Calculated properties

AM05 predicts that the (100) surface of Au3SbBi2 (Cmcm) (6.8 Å film) (remark: doubtful) has a density of states within about 0.2 eV of the Fermi level of 0.450 states/eV per atom.
HSE predicts that a (110) surface slab of Sr4RhAg2 (slab thickness of about 13 Å, indexed in the ordered cell, Sr atoms nearest the surface replaced with Ba) has a density of states within about 0.2 eV of the Fermi level of 0.576 states/eV per atom.
GGA-PBEsol predicts that the (001) surface of cubic zirconium nitride (15.9 Å thick layer) has a density of states within about 0.2 eV of the Fermi level of 0.339 states/eV per atom.
GGA-PBEsol gives the (10-10) surface of Mg2YPd4Al (R-3m) (6.5 Å film) (remark: doubtful) a density of states within about 0.2 eV of the Fermi level of 0.401 states/eV per atom.